Computed values

bare monoclinic HfO2(001), surface Hf atom (bonded to 6 O and H; 1.2 Å below the adsorbate-free surface's top heavy atom) beside intact adsorbed Si2H6, coverage 0.95 per nm²
functional: r2SCAN ΔSCF on r2SCAN+rVV10 geometries
remark: its lab check passed, but had no case like this; the surface is metastable, as it has a lower form; its calibration, in a metal, may not carry over; at best metastable, as a reacted form is lower; a bond of the surface opens; less sure for a transition metal in a compound
Hf 4f7/2 binding energy (referenced to the vacuum level of the adsorbate-free surface, calibrated to one measured line): 22.13 eV

hydroxylated (001) surface of monoclinic ZrO2 with 7.5 bridging OH groups per nm², Hf atom (in C7H11HfN; bonded to N and 5 C, and to 3 O of the surface) of the adsorbed product of the step O-H* + O-Hf(C5H5)(NMe2)2* → (O)2Hf(C5H5)(NMe2)* + HNMe2 (earlier: HfCp(NMe2)3 binds at O-H and loses NMe2 as HNMe2), coverage 0.93 per nm²
functional: HSE06 ΔSCF on r2SCAN+rVV10 geometries
remark: its lab check passed, but had no case like this; its calibration, in a metal, may not carry over; the product may have lower forms; less sure for a transition metal in a compound
Hf 4f7/2 binding energy (referenced to the vacuum level of the adsorbate-free surface, calibrated to one measured line): 21.18 eV

amorphous Al2O3 with 7.2 OH groups/nm², Hf atom (bonded to O and 11 C, and to O of the surface) of intact adsorbed Hf(MeCp)2Me(OMe), coverage 0.45 per nm²
functional: PBEsol ΔSCF on r2SCAN+rVV10 geometries
remark: its lab check passed, but had no case like this; one small patch, and a learned potential made the glass; the surface is metastable, as it has a lower form; its calibration, in a metal, may not carry over; a bond of the surface opens; less sure for a transition metal in a compound
Hf 4f7/2 binding energy (referenced to the vacuum level of the adsorbate-free surface, calibrated to one measured line): 20.48 eV

fluorine-passivated Si(100)-2×1 surface with a single F on every dimer atom, Hf atom (bonded to 3 N and 5 C, and to F of the surface) of intact adsorbed HfCp(NMe2)3, coverage 0.85 per nm²
functional: r2SCAN ΔSCF on r2SCAN+rVV10 geometries
remark: its lab check passed, but had no case like this; partly dissociated, with a bond stretched by over 18%; its calibration, in a metal, may not carry over; at best metastable, as a reacted form is lower; less sure for a transition metal in a compound
Hf 4f7/2 binding energy (referenced to the vacuum level of the adsorbate-free surface, calibrated to one measured line): 21.94 eV